Formula & System & Theory & Remark & Result \\
\hline
amorphous 2:1:1 indium-gallium-zinc oxide & In atom (bonded to 5 O and 1 H; to 6 O without the defect; 2.28 Å from the defect) at interstitial H (charge -1; as H on metal; nearest metals In at 1.8 Å, In at 2.3 Å, Zn at 2.4 Å, Zn at 3.0 Å and Zn at 3.1 Å) & LAK on r2SCAN geometries & such values missed their lab check, which had only other elements; a learned potential made the glass; usually not the lowest form at this charge & indium-115 quadrupolar coupling C_Q 276 MHz \\
amorphous 5:1:3 indium-gallium-zinc oxide & In atom (bonded to 5 O at 2.07 to 2.21 Å), undefected host, quenched structure no. 4 & r2SCAN & such values missed their lab check, which had only other elements; a learned potential made the glass & indium-115 quadrupolar coupling C_Q 163 MHz; asymmetry parameter η of the electric field gradient tensor 0.51 \\
InGaZnO$_{4}$ (amorphous, quench rate = 3 K/ps) & In atom (bonded to 6 O at 2.09 to 2.29 Å) (the higher in coupling of 2 such), undefected host, quenched structure no. 8 & r2SCAN & such values missed their lab check, which had only other elements; a learned potential made the glass & indium-115 quadrupolar coupling C_Q 121 MHz; asymmetry parameter η of the electric field gradient tensor 0.77 \\
amorphous indium-zinc oxide (1:3 In:Zn) & In atom (bonded to 6 O; 3.99 Å from the defect) at an O vacancy holding one H (charge +1; as H on metal; the missing O was bonded to 1 In and 3 Zn; nearest metals Zn at 2.0 Å, Zn at 2.0 Å, In at 2.4 Å, Zn at 2.4 Å and Zn at 3.2 Å) & LAK on r2SCAN geometries & such values missed their lab check, which had only other elements; a learned potential made the glass & indium-115 quadrupolar coupling C_Q 114 MHz \\
amorphous In-Ga-Zn oxide (In:Ga:Zn = 4:2:3) & In atom (bonded to 6 O; 3.97 Å from the defect) at an O vacancy holding two H (charge 0; as two H on metals; the missing O was bonded to 3 In and 1 Zn; nearest metals Zn at 2.1 Å, In at 2.2 Å, In at 2.3 Å, In at 2.5 Å and Zn at 3.1 Å) & LAK on r2SCAN geometries & such values missed their lab check, which had only other elements; a learned potential made the glass & indium-115 quadrupolar coupling C_Q -113 MHz \\
amorphous In-Ga-Zn oxide (In:Ga:Zn = 3:1:1) & In atom (bonded to 5 O; 3.66 Å from the defect) at an O vacancy holding one H (charge +1; as H on metal; the missing O was bonded to 2 In and 1 Zn; nearest metals In at 1.9 Å, In at 2.2 Å, Zn at 3.0 Å, Ga at 3.2 Å and In at 3.7 Å) & HSE06 on r2SCAN geometries & such values missed their lab check, which had only other elements; a learned potential made the glass; includes a lasting rearrangement of the glass & indium-115 quadrupolar coupling C_Q -287 MHz \\
amorphous In-Ga-Zn oxide (In:Ga:Zn = 3:1:2) & In atom (bonded to 6 O at 2.05 to 2.41 Å), defect-free, quenched sample 4 & r2SCAN & such values missed their lab check, which had only other elements; a learned potential made the glass; the sign means little, as η is near 1 & indium-115 quadrupolar coupling C_Q -306 MHz; asymmetry parameter η of the electric field gradient tensor 0.99 \\
amorphous 1:1:4 indium-gallium-zinc oxide & In atom (bonded to 5 O; 3.45 Å from the defect) at interstitial H (charge -1; as H on metal; nearest metals Zn at 1.6 Å, Zn at 2.0 Å, Zn at 2.5 Å, Zn at 2.7 Å and Zn at 3.1 Å) & LAK on r2SCAN geometries & such values missed their lab check, which had only other elements; a learned potential made the glass; usually not the lowest form at this charge & indium-115 quadrupolar coupling C_Q -195 MHz \\
amorphous 5:1:6 indium-gallium-zinc oxide & In atom (with a share of the trapped electrons; neighbours O at 2.20, 2.21, 2.22, 2.30 and 2.45 Å; nearest metal Ga at 2.71 Å; 1.98 Å from the defect) at an O vacancy (charge 0; the missing O was bonded to 1 In, 1 Ga and 2 Zn; nearest metals Ga at 1.5 Å, In at 2.0 Å, Zn at 2.1 Å, Zn at 2.8 Å and Zn at 2.9 Å) & r2SCAN & such values missed their lab check, which had only other elements; a learned potential made the glass & indium-115 quadrupolar coupling C_Q -254 MHz; asymmetry parameter η of the electric field gradient tensor 0.44 \\
amorphous In-Ga oxide (In:Ga = 3:1) & In atom (bonded to 6 O at 2.09 to 2.40 Å), defect-free, quenched sample 1 & r2SCAN & such values missed their lab check, which had only other elements; a learned potential made the glass & indium-115 quadrupolar coupling C_Q 155 MHz; asymmetry parameter η of the electric field gradient tensor 0.41 \\
amorphous indium-zinc oxide (2:1 In:Zn) & In atom (bonded to 6 O; 3.80 Å from the defect) at an O vacancy (charge 0; the missing O was bonded to 3 In; nearest metals In at 1.7 Å, In at 1.8 Å, In at 2.8 Å, In at 3.3 Å and In at 3.7 Å) & HSE06 on r2SCAN geometries & such values missed their lab check, which had only other elements; a learned potential made the glass & indium-115 quadrupolar coupling C_Q 140 MHz \\
amorphous 3:2:1 indium-gallium-zinc oxide & In atom (bonded to 6 O; 3.79 Å from the defect) at an O vacancy (charge 0; the missing O was bonded to 2 In and 1 Zn; nearest metals In at 1.6 Å, In at 2.3 Å, Ga at 2.8 Å, Zn at 2.9 Å and Ga at 3.4 Å) & LAK on r2SCAN geometries & such values missed their lab check, which had only other elements; a learned potential made the glass & indium-115 quadrupolar coupling C_Q -202 MHz \\